CHCHCHCHCH(ads) → CHCHCH(ads) + C$_{2}$H$_{2}$(ads) on NiAl(100) with Al termination by harmonic transition-state theory on rev-vdW-DF2 (remark: this method missed its lab check on barriers) → log10 k$_{f}$(200 °C) in s⁻¹ 5.9, log10 k$_{f}$(300 °C) in s⁻¹ 7.3, log10 k$_{f}$(400 °C) in s⁻¹ 8.2, log10 of the backward rate constant in site⁻¹ s⁻¹ at 300 °C and unit coverages -0.3
an isolated pair of neutral Re and Os atoms, lowest electronic state found, positive if the Os end is positive by scalar-relativistic r²SCAN → dipole moment at a separation of 1 Å -0.74 D, dipole moment at a separation of 1.1 Å -0.64 D, dipole moment at a separation of 1.2 Å -0.55 D, dipole moment at a separation of 1.3 Å -0.42 D, dipole moment at a separation of 1.4 Å -0.35 D, dipole moment at a separation of 1.5 Å -0.35 D
the aqueous oxidation of the Si-H bond of Si(CH3)3-H (a cluster model of hydrogen-rich SiC or SiCO) by peracetic acid, 3 further explicit waters, etchant at 1 mol/L, one-step oxidation by B3LYP-D4/C-PCM (remark: this method missed its lab check; B3LYP-D4 and ωB97M-V disagree, so the saddle may be misplaced) → ΔG at 25 °C from the lower to the upper of the two points defining the ωB97M-V barrier 89.7 kJ mol⁻¹
wurtzite aluminum nitride, calcium-calcium pair ($\mathrm{Ca_{Al}}$–$\mathrm{Ca_{Al}}$), charge +1, spin 3/2, about C1 symmetry, nucleus: Al with 4 N at 1.85 to 1.90 Å, 3.54 Å from the atom with the most spin by PBEsol on HSE06 geometries (remark: the ground state is unsure) → integrated spin magnetization in the atom's Voronoi volume -0.003 electrons